Simulation summary

1. orthorhombic In2Ga4AlP7 in #44: PBEsol lattice parameter a 3.930 Å, unit-cell parameter b 3.933 Å, c-axis length 39.07 Å
2. orthorhombic In3Ga3PAs5 in #25, Si_In (next to 2 As and 2 P), 1 in 6: r2SCAN lattice parameter a 4.116 Å, unit-cell parameter b 12.43 Å, c-axis length 5.800 Å, avg. dopant–NN distance (4 neighbors) 2.376 Å, per-atom volume change ΔV/V0 -1.098 %
3. hexagonal MoTaS2Se2 in #187, Cl_S, 1 in 8: PBE+D3(BJ) lattice parameter a 3.284 Å, c-axis length 12.41 Å, avg. dopant–NN distance (3 neighbors) 2.561 Å, per-atom volume change ΔV/V0 0.472 %
4. rhombohedral Mg2SSe in #160: r2SCAN lattice parameter a 4.112 Å, c-axis length 40.06 Å